lone scandium atom on a free-standing one-layer 1T-HfS₂ membrane with two S vacancies, one in each face and as near each other as possible, at its landing site by r2SCAN+rVV10 -> Bader charge of Sc 1.54 e, Hirshfeld moment of Sc 0.17 μB, net spin moment 1 μB, shortest Sc-S distance 2.40 Å, shortest Sc-Hf distance 3.21 Å